[SCAN0] YCdInO₄ (R3m, No. 160), at the lattice parameters of ScCdInO₄: calculated E_g (direct) = 3.815 eV
[r²SCAN+D3(BJ)+SOC] Y₃Cu₂Ag (P4/mmm, No. 123): mean density of states in a window of roughly ±0.2 eV centred on E_F = 0.544 states/eV per atom
[GAM] H4SnNCl3 (R3) (remark: without LO-TO splitting): highest phonon wavenumber at q = 0 (without LO–TO splitting) = 3499 cm⁻¹
[r2SCAN meta-GGA] SnSi6C (P3m1), at 10 GPa: average volume per atom = 17.5 Å3/atom
[LAK] TiPtAu₂ (P4/mmm, No. 123) (remark: doubtful: it relaxed to a cell whose proportions differ from the given one's by over 8%): average volume per atom = 17.6 Å3/atom
[r²SCAN+SOC] Zn3PCl3 (Pm): hole eff. mass (directional harmonic avg.) = 0.422 mₑ
[PET-OMAD-S (machine-learned potential)] Y₂SiTe (P4/mmm, No. 123): average volume per atom = 26.0 Å3/atom
[DFT (PBEsol)] Cd₃Zn₄Te₇ (R3m, No. 160): average volume per atom = 30.5 Å3/atom
[HSEsol] V₃Cu (Cmmm, No. 65), pressure: 5 GPa: calculated E_gap = 0.00 eV
[vdW-DF3-opt2] BeAu₂GeO₄ (I-4, No. 82): average volume per atom = 12.1 Å3/atom
[r2SCAN meta-GGA] Al₆PAs₅ (P-4m2, No. 115), pressure: 3 GPa (remark: without LO-TO splitting): highest phonon wavenumber at q = 0 (without LO–TO splitting) = 457 cm⁻¹
[MVS] InAl2NSb2 (Imm2): calculated E_gap = 0.00 eV
[r²SCAN+SOC] Ca₂Au (Cmce, No. 64), -1% uniaxial strain parallel to [100]: average volume per atom = 34.0 Å3/atom
[PET-OMAD-S (machine-learned potential)] CuHg₂GaS₄ (I-4, No. 82): bulk modulus = 69 GPa
[MACE-MPA-0+D3(BJ) (machine-learned potential)] HfTh₂O₃I₆ (Cm, No. 8): Voigt–Reuss–Hill shear modulus = 16.05 GPa, E_VRH = 42.09 GPa, Γ-point frequency of the computational cell's topmost phonon branch = 507.6 cm⁻¹, mixing energy relative to ThOI₂ and HfOI₂ in the R3m structure = 23.17 meV per atom, Voigt-Reuss-Hill Poisson ratio ν_VRH = 0.311
[r2SCAN meta-GGA] K2NiF4-type dicalcium silicate, +4.5% shear, axes [001] and [100] (remark: without LO-TO splitting): highest phonon wavenumber at q = 0 (without LO–TO splitting) = 742 cm⁻¹
[SOGGA] Zr₂AgZn (P4/mmm, No. 123) (remark: without LO-TO splitting): highest phonon wavenumber at q = 0 (without LO–TO splitting) = 194 cm⁻¹
[r2SCAN meta-GGA] NbSbP₂O₁₀ (P4mm, No. 99), (001)-plane biaxial strain: -0.8%: lowest zone-center optical phonon frequency (negative if imaginary) = -105.8 cm⁻¹, direction-averaged optical dielectric constant = 3.667, long-wavelength index of refraction (isotropic average) = 1.915, optical birefringence (extraordinary minus ordinary) = 0.018
[r2SCAN meta-GGA] Zn₄SeS₂Te (Cm, No. 8), +3.6% strain along [100], no Poisson relaxation: strain energy = 9.867 meV per atom, longitudinal stress in uniaxial tension (+) or compression (−) = 3.798 GPa
[BEEF-vdW] Cu₂ThBr₆ (P-31m, No. 162): ΔH_f = -1.23 eV/atom
[HSE12s] CoRuAu₂ (I-4m2, No. 119), at the lattice parameters of RuRhAu₂: calculated E_gap = 0.00 eV
[DFT-LDA] MgZn2O3 (I-4m2), -1% biaxial strain in the (001) plane: average volume per atom = 11.4 Å3/atom
[DFT (PBEsol)] Tl2H2I3Br (Fmm2), +1% biaxial strain in the (001) plane, other dimensions held: calculated E_g (direct) = 1.754 eV
[WC] Mg3CdGe8 (R-3m): mean density of states in a window of roughly ±0.4 eV centred on E_F = 0.257 states/eV per atom